Q: What does r²SCAN give for cation-deficient wurtzite AlN with 2.08% of cation sites vacant to compensate Hf on 6.25% of cation sites ((0001) film, ε_xx = ε_yy = +1%, single SQS cell (Al44Hf3N48), single ferroelectric domain) (remark: not checked against measurements)?
A: The stiffness tensor element c11 is 353 GPa, the stiffness tensor element c12 is 123 GPa, the stiffness tensor element c13 is 107 GPa, the stiffness tensor element c33 is 299 GPa and the stiffness tensor element c44 is 116 GPa.

Task: estimate the r2SCAN+rVV10 result for Pca2₁ ZrO2 with 6.25% La on cation sites and 3.12% H on anion sites (fully relaxed, one Zr30La2O62H2 special quasirandom structure (SQS), single-domain, x_1 along the long axis and x_3 along P, with P referenced to fluorite) (remark: not checked against measurements).
Answer: stiffness tensor element c11 344 GPa, stiffness tensor element c22 360 GPa, stiffness tensor element c33 350 GPa, stiffness tensor element c23 122 GPa, stiffness tensor element c13 104 GPa and stiffness tensor element c12 137 GPa

Task: estimate the GGA-PBEsol result for GaN (wurtzite), Ca content 16.7% and Ge content 16.7% of cation sites (zero external stress, random alloy modelled by one Ga32Ca8Ge8N48 SQS, no domain walls) (remark: not checked against measurements).
Answer: stiffness tensor element c11 260 GPa, stiffness tensor element c12 115 GPa, stiffness tensor element c13 95 GPa, stiffness tensor element c33 265 GPa and stiffness tensor element c44 69 GPa

Q: What does GGA-PBEsol give for polar Pca2₁ ZrO2 containing Bi on 6.25% of cation sites together with compensating O-site vacancies on 1.56% of O sites (fully relaxed, one Zr30Bi2O63 special quasirandom structure (SQS), single-domain, x_1 along the long axis and x_3 along P, with P referenced to fluorite) (remark: not checked against measurements)?
A: The stiffness tensor element c11 is 331 GPa, the stiffness tensor element c22 is 342 GPa, the stiffness tensor element c33 is 341 GPa, the stiffness tensor element c23 is 119 GPa, the stiffness tensor element c13 is 105 GPa and the stiffness tensor element c12 is 132 GPa.

Task: estimate the r2SCAN+rVV10 result for N-substituted o-ZrO2 (Pca2₁, polar) with N on 3.12% of anion sites and compensating vacancies on 1.56% of O sites (fully relaxed Zr32O61N2 supercell, single-domain, x_1 along the long axis and x_3 along P, with P referenced to fluorite) (remark: not checked against measurements).
Answer: stiffness tensor element c11 376 GPa, stiffness tensor element c22 386 GPa, stiffness tensor element c33 388 GPa, stiffness tensor element c23 131 GPa, stiffness tensor element c13 115 GPa and stiffness tensor element c12 149 GPa

Task: estimate the LDA result for polar o-phase Hf0.5Zr0.5O2 (Pca2_1) doped with Sc on 6.25% of cation sites, with 1.56% of the O sites vacant for charge compensation and a further 1.56% vacant uncompensated (fully relaxed, one Hf15Zr15Sc2O62 special quasirandom structure (SQS), single-domain, x_1 along the long axis and x_3 along P, with P referenced to fluorite) (remark: not checked against measurements).
Answer: stiffness tensor element c11 392 GPa, stiffness tensor element c22 387 GPa, stiffness tensor element c33 374 GPa, stiffness tensor element c23 134 GPa, stiffness tensor element c13 130 GPa and stiffness tensor element c12 163 GPa

Q: What does GGA-PBEsol give for polar o-HfO2 with 12.5% of the cations replaced by Te (fully relaxed, one Hf28Te4O64 special quasirandom structure (SQS), single-domain, x_1 along the long axis and x_3 along P, with P referenced to fluorite) (remark: not checked against measurements)?
A: The stiffness tensor element c11 is 354 GPa, the stiffness tensor element c22 is 353 GPa, the stiffness tensor element c33 is 355 GPa, the stiffness tensor element c23 is 124 GPa, the stiffness tensor element c13 is 115 GPa and the stiffness tensor element c12 is 150 GPa.

Q: What does r²SCAN give for wurtzite AlN with Ca on 8.33% of the cation sites and Zr on 8.33% of the cation sites ((0001) film at -2% biaxial strain, one quasi-random Al40Ca4Zr4N48 cell, single domain) (remark: not checked against measurements)?
A: The stiffness tensor element c11 is 351 GPa, the stiffness tensor element c12 is 156 GPa, the stiffness tensor element c13 is 120 GPa, the stiffness tensor element c33 is 335 GPa and the stiffness tensor element c44 is 89 GPa.

Task: estimate the LDA result for wurtzite Al0.75Sc0.25N with 2.08% of the anions replaced by P (zero external stress, random alloy modelled by one Al36Sc12PN47 SQS, no domain walls) (remark: not checked against measurements).
Answer: stiffness tensor element c11 321 GPa, stiffness tensor element c12 155 GPa, stiffness tensor element c13 131 GPa, stiffness tensor element c33 232 GPa and stiffness tensor element c44 100 GPa

Task: estimate the LDA result for AlN (wurtzite), In content 8.33% and La content 8.33% of cation sites (zero external stress, random alloy modelled by one Al40In4La4N48 SQS, no domain walls) (remark: not checked against measurements).
Answer: stiffness tensor element c11 316 GPa, stiffness tensor element c12 138 GPa, stiffness tensor element c13 111 GPa, stiffness tensor element c33 315 GPa and stiffness tensor element c44 84 GPa

Q: What does r²SCAN give for wz-GaN with a cation-site Sc concentration of 33.3% ((0001) film, ε_xx = ε_yy = -3%, single SQS cell (Ga32Sc16N48), single ferroelectric domain) (remark: not checked against measurements)?
A: The stiffness tensor element c11 is 311 GPa, the stiffness tensor element c12 is 161 GPa, the stiffness tensor element c13 is 132 GPa, the stiffness tensor element c33 is 310 GPa and the stiffness tensor element c44 is 61 GPa.

Task: estimate the r2SCAN+rVV10 result for polar Pca2₁ ZrO2 containing Be on 3.12% of cation sites together with compensating O-site vacancies on 1.56% of O sites ((111) thin film under +2% epitaxial strain, equal biaxial, one Zr31BeO63 SQS supercell, single-domain, Cartesian 1 along the longest lattice vector of the polar cell, 3 along +P with fluorite as the zero of polarization) (remark: not checked against measurements).
Answer: stiffness tensor element c11 276 GPa, stiffness tensor element c22 352 GPa, stiffness tensor element c33 353 GPa, stiffness tensor element c23 107 GPa, stiffness tensor element c13 78 GPa and stiffness tensor element c12 98 GPa

Q: What does GGA-PBEsol give for wz-GaN with a cation-site Lu concentration of 8.33% ((0001) film, ε_xx = ε_yy = -3%, single SQS cell (Ga44Lu4N48), single ferroelectric domain) (remark: not checked against measurements)?
A: The stiffness tensor element c11 is 351 GPa, the stiffness tensor element c12 is 165 GPa, the stiffness tensor element c13 is 117 GPa, the stiffness tensor element c33 is 388 GPa and the stiffness tensor element c44 is 73 GPa.

Q: What does r2SCAN+rVV10 give for polar orthorhombic (Pca21) ZrO2 with In on 12.5% of the cation sites and Ta on 12.5% of the cation sites (stress-free, one quasi-random Zr24In4Ta4O64 cell, single domain, axis 1 the long one and 3 along the polarization as counted from fluorite) (remark: not checked against measurements)?
A: The stiffness tensor element c11 is 324 GPa, the stiffness tensor element c22 is 373 GPa, the stiffness tensor element c33 is 359 GPa, the stiffness tensor element c23 is 123 GPa, the stiffness tensor element c13 is 90 GPa and the stiffness tensor element c12 is 128 GPa.

Task: estimate the GGA-PBEsol result for polar orthorhombic (Pca21) HfO2 with Ce on 6.25% of the cation sites, with the dopants filling adjacent cation planes in turn, normal to the polar phase's c axis (stress-free, Hf30Ce2O64 cell, single domain, axis 1 the long one and 3 along the polarization as counted from fluorite) (remark: not checked against measurements).
Answer: stiffness tensor element c11 377 GPa, stiffness tensor element c22 391 GPa, stiffness tensor element c33 379 GPa, stiffness tensor element c23 133 GPa, stiffness tensor element c13 118 GPa and stiffness tensor element c12 153 GPa

Q: What does r²SCAN give for wurtzite AlN with Mg on 8.33% of the cation sites and Zr on 8.33% of the cation sites ((0001) film at -2% biaxial strain, one quasi-random Al40Mg4Zr4N48 cell, single domain) (remark: not checked against measurements)?
A: The stiffness tensor element c11 is 382 GPa, the stiffness tensor element c12 is 164 GPa, the stiffness tensor element c13 is 118 GPa, the stiffness tensor element c33 is 357 GPa and the stiffness tensor element c44 is 97 GPa.

Q: What does r²SCAN give for wurtzite GaN with B on 8.33% of the cation sites (stress-free, one quasi-random Ga44B4N48 cell, single domain) (remark: not checked against measurements)?
A: The stiffness tensor element c11 is 381 GPa, the stiffness tensor element c12 is 136 GPa, the stiffness tensor element c13 is 100 GPa, the stiffness tensor element c33 is 410 GPa and the stiffness tensor element c44 is 105 GPa.

Task: estimate the LDA result for AlN (wurtzite), Ga content 8.33% and Y content 8.33% of cation sites (zero external stress, random alloy modelled by one Al40Ga4Y4N48 SQS, no domain walls) (remark: not checked against measurements).
Answer: stiffness tensor element c11 344 GPa, stiffness tensor element c12 143 GPa, stiffness tensor element c13 119 GPa, stiffness tensor element c33 324 GPa and stiffness tensor element c44 97 GPa

Q: What does LDA give for polar orthorhombic (Pca21) HfO2 with Mg on 3.12% of the cation sites and compensating vacancies on 1.56% of the O sites ((001) film at +3% biaxial strain, one quasi-random Hf31MgO63 cell, single domain, axis 1 the long one and 3 along the polarization as counted from fluorite) (remark: not checked against measurements)?
A: The stiffness tensor element c11 is 237 GPa, the stiffness tensor element c22 is 357 GPa, the stiffness tensor element c33 is 343 GPa, the stiffness tensor element c23 is 105 GPa, the stiffness tensor element c13 is 72 GPa and the stiffness tensor element c12 is 61 GPa.

Task: estimate the GGA-PBEsol result for Pca2₁ HfO2 with 6.25% Nb on cation sites and 3.12% N on anion sites (fully relaxed, one Hf30Nb2O62N2 special quasirandom structure (SQS), single-domain, x_1 along the long axis and x_3 along P, with P referenced to fluorite) (remark: not checked against measurements).
Answer: stiffness tensor element c11 383 GPa, stiffness tensor element c22 397 GPa, stiffness tensor element c33 394 GPa, stiffness tensor element c23 132 GPa, stiffness tensor element c13 116 GPa and stiffness tensor element c12 146 GPa

Task: estimate the HSE06 result for wurtzite AlN with Si on 12.5% of the cation sites and compensating vacancies on 4.17% of the cation sites (stress-free, one quasi-random Al40Si6N48 cell, single domain) (remark: not checked against measurements).
Answer: stiffness tensor element c11 388 GPa, stiffness tensor element c12 132 GPa, stiffness tensor element c13 102 GPa, stiffness tensor element c33 359 GPa and stiffness tensor element c44 117 GPa

Q: What does r²SCAN give for polar Pca2₁ Hf0.5Zr0.5O2 containing Sb on 18.8% of cation sites together with compensating O-site vacancies on 4.69% of O sites (fully relaxed, one Hf13Zr13Sb6O61 special quasirandom structure (SQS), single-domain, x_1 along the long axis and x_3 along P, with P referenced to fluorite) (remark: not checked against measurements)?
A: The stiffness tensor element c11 is 253 GPa, the stiffness tensor element c22 is 290 GPa, the stiffness tensor element c33 is 302 GPa, the stiffness tensor element c23 is 103 GPa, the stiffness tensor element c13 is 72 GPa and the stiffness tensor element c12 is 96 GPa.

Q: What does GGA-PBEsol give for wurtzite GaN with Sc on 41.7% of the cation sites ((0001) film at +1% biaxial strain, one quasi-random Ga28Sc20N48 cell, single domain) (remark: not checked against measurements)?
A: The stiffness tensor element c11 is 256 GPa, the stiffness tensor element c12 is 133 GPa, the stiffness tensor element c13 is 122 GPa, the stiffness tensor element c33 is 165 GPa and the stiffness tensor element c44 is 77 GPa.

Q: What does GGA-PBEsol give for Al0.75Sc0.25N (wurtzite), Mg content 2.08% and Zr content 2.08% of cation sites (zero external stress, random alloy modelled by one Al34Sc12ZrMgN48 SQS, no domain walls) (remark: not checked against measurements)?
A: The stiffness tensor element c11 is 303 GPa, the stiffness tensor element c12 is 144 GPa, the stiffness tensor element c13 is 128 GPa, the stiffness tensor element c33 is 217 GPa and the stiffness tensor element c44 is 96 GPa.